Calculated properties

We ran r²SCANh on H1 K3 Se1 (space group Pm$\bar{3}$m) and found that its V/N is 27.1 Å³/atom.
We ran PBEsol on NbSbP2O10 (space group P4mm) (+0.8% biaxial strain in the (001) plane) (remark: doubtful) and found that its static dielectric constant is 12.8.
When ordered LaAlSe$_{0.5}$S$_{1.5}$ (space group Pm) is calculated with PBEsol (remark: doubtful: the cell and its end members may not have kept one structure), the energy relative to the composition-weighted average of LaAlSe$_2$ and LaAlS$_2$ in their P21/m forms is 12.15 meV per atom.
When MoNiSi2 (space group P4/nmm) is calculated with r2SCAN, the E$_f$ is -0.48 eV per atom.
We ran PBEsol on Al1 Cu1 Ru2 (space group P4mm) (lattice parameters set to Ag$_2$CuAl values) and found that its computed bandgap is 0.00 eV.
When ordered Cd$_{0.5}$Mg$_{0.5}$S$_{0.75}$Se$_{0.25}$ (space group Pmm2) is calculated with LDA, the average electronic part of the relative permittivity is 5.395 and the static refractive index n(0) averaged over directions is 2.323.
We ran PBEsol on Ag1 Al5 (space group Pmmm) and found that its DOS near E$_F$ (about ±0.2 eV) is 0.372 states/eV per atom.
When Zr2TiCu (space group P4/mmm) is calculated with PET-OMAD-S (machine-learned potential), the VRH shear modulus G is 34.79 GPa, the Hill-averaged Young's modulus is 93.76 GPa, the second-order elastic constant C$_{11}$ is 138.8 GPa, the second-order elastic constant C$_{12}$ is 75.81 GPa, the second-order elastic constant C$_{13}$ is 92.31 GPa and the second-order elastic constant C$_{33}$ is 124.3 GPa.
We ran HSE06 on Cr1 F6 Sb1 (space group R$\bar{3}$) (applied [1$\bar{1}$00]–[0001] shear of +1.5%) and found that its net spin moment is 0.38 μB per atom.
When Cu2 Fe1 Ga4 (space group I4/mmm) is calculated with r²SCAN+rVV10 (remark: doubtful: a missing or small moment may come from starting with too little spin, or none), the V/N is 13.7 Å³/atom.
When C3 Ge1 Nb3 Sn1 (space group Pmm2) is calculated with r²SCAN+rVV10, the DOS near E$_F$ (about ±0.2 eV) is 0.465 states/eV per atom.
When S3 Se3 Si1 Sn2 (space group P3m1) (lattice parameters set to Sn$_2$GeS$_3$Se$_3$ values) is calculated with r²SCAN+D3(BJ), the avg. NN distance r$_{NN}$ is 2.562 Å and the average nearest-neighbor distance at the 6-coordinate Si site is 2.483 Å.
We ran r2SCAN on Al1 Cu4 Zn1 (space group C2/m) (ε$_{biax}$ = -1.5% in the (100) plane) (remark: doubtful: it relaxed to a cell whose proportions differ from the given one's by over 8%) and found that its DOS near E$_F$ (about ±0.2 eV) is 0.247 states/eV per atom, its strain energy is 2.622 meV per atom and its average in-plane stress (tensile positive) is -2.279 GPa.
When Cd1 Cu1 O1 S1 (space group P4/nmm) (ε$_{biax}$ = +1.5% in the (100) plane) is calculated with optB88-vdW, the V/N is 16.8 Å³/atom.
We ran r²SCAN+D3(BJ)-ATM on Ba1 Hg1 O2 (space group P6$_3$/mmc) and found that its lowest optical phonon frequency at Γ (imaginary shown as negative) is 16.09 1/cm, its average electronic part of the relative permittivity is 3.448, its static refractive index n(0) averaged over directions is 1.857 and its birefringence Δn (n$_e$ − n$_o$) is 0.271.
We ran r2SCAN on Rb2GeF2Cl4 (space group I4/mmm) and found that its computed smallest valence-to-conduction band gap at the same k-point is 3.623 eV.